Computed values

PBE0-D3(BJ) gives gaseous Si(CH3)3(OC(CF3)(CHC(CF3)(O))) a nearest-neighbor C-H distance of 1.080 Å, a maximum C-H bond length of 1.09 Å, a nearest-neighbor Si-C distance of 1.850 Å, a maximum Si-C bond length of 1.86 Å, a Si-O bond length of 1.71 Å and a nearest-neighbor C-O distance of 1.210 Å.
a collision-limit estimate on PBE0-D3(BJ) predicts that the gas-phase reaction Zr(MeCp)I3 → Zr(MeCp)I2 + I (remark: not checked against measurements) has an upper-bound log10 k(p→∞) at 200 °C, with k in s⁻¹ of -17.0, an upper-bound log10 k(p→∞) at 300 °C, with k in s⁻¹ of -11.0 and an upper-bound log10 k(p→∞) at 400 °C, with k in s⁻¹ of -6.8.
CCSD(T)//ωB97X-D3(BJ) gives the gas-phase ion-pair formation e⁻ + BMe2(OiPr) → BMe2⁺ + OiPr⁻ + e⁻ (remark: not checked against measurements) a thermodynamic threshold (T = 0 K) of 10.22 eV.
r²SCAN with HSE06 band edges gives Ar at an interstitial site in rutile titanium dioxide (with the pure elements as reservoirs) (remark: a lower state may be missing; the guest may have taken a host atom's site; not checked against measurements) a formation energy with the Fermi level at midgap of 6.85 eV and a stable charge state q at midgap EF of 2 e.